DFT results

Q: What does r2SCAN give for TaNbCo2Si2 (space group P-4m2)?
A: The wavenumber of the lowest-lying optical phonon at the Brillouin zone centre (negative if imaginary) is 148.5 1/cm, the orientationally averaged electronic relative permittivity εr,∞ is 19.12 and the mean long-wavelength refractive index is 4.373.

Task: estimate the MACE-MPA-0+D3(BJ) (machine-learned potential) result for ThLiNSe (space group R3̄m, No. 166) (+6.75% [112̄0]/[11̄00] shear strain).
Answer: wavenumber of the lowest-lying optical phonon at the Brillouin zone centre (negative if imaginary) 80.95 1/cm

Task: estimate the r2SCAN result for In₃PAsSb (space group P3m1, No. 156).
Answer: stiffness matrix element C44 23.60 GPa, νH 0.294, Vickers hardness (empirical model) 3.923 GPa, polycrystalline P-wave velocity 4.089 km/s, transverse wave speed cT in a polycrystalline solid 2.208 km/s and ΘD (elastic) 236.9 K

Q: What does SCAN+rVV10 give for Ga₂In₃AsSb₄ (space group Imm2, No. 44) (remark: doubtful: it includes the strain energy of another functional's geometry)?
A: The E_f is -0.15 eV atom⁻¹.

Q: What does AM05+U give for Zn₅MgO₆ (space group P3̄m1, No. 164) (under an applied pressure of 6 GPa)?
A: The mean atomic volume is 8.9 Å³ per atom.

Task: estimate the HISS result for Mo₂Si₃C₅ (space group R3m, No. 160) (+1% isotropic strain within the (0001) plane).
Answer: theoretical bandgap energy 0.00 eV

Q: What does PBEsol give for MgBa₂ (space group I4/mmm, No. 139) (keeping the Ba₂Al lattice) (remark: without LO-TO splitting)?
A: The highest phonon wavenumber at q = 0 (without LO–TO splitting) is 179 1/cm.

Q: What does WC give for Pd₂LaSb (space group R3̄m, No. 166)?
A: The density of states within about 0.2 eV of the Fermi energy is 0.398 states/eV per atom and the Fermi velocity averaged over the Fermi surface is 6.144 10⁵ m/s.

Q: What does SevenNet-0 (machine-learned potential) give for ordered InAs₀.₂₅P₀.₇₅ (space group Cm, No. 8) (keeping the In₄SbP₃ lattice)?
A: The wavenumber of the lowest-lying optical phonon at the Brillouin zone centre (negative if imaginary) is 54.08 1/cm.

Q: What does MACE-MPA-0 (machine-learned potential) give for ScRh2NiB (space group P4/mmm) (+3% biaxial strain in the (110) plane, other dimensions held)?
A: The energy relative to the unstrained structure is 26.38 meV atom⁻¹ and the average in-plane stress (tensile positive) is 9.870 GPa.

Task: estimate the r2SCAN result for GaZn₂AgTe₄ (space group I4̄2m, No. 121) (remark: without LO-TO splitting).
Answer: highest phonon wavenumber at q = 0 (without LO–TO splitting) 205 1/cm

Q: What does LDA give for AgPdSc (space group Cmcm, No. 63) (keeping the ScPdZn lattice)?
A: The density of states within about 0.2 eV of the Fermi energy is 0.580 states/eV per atom.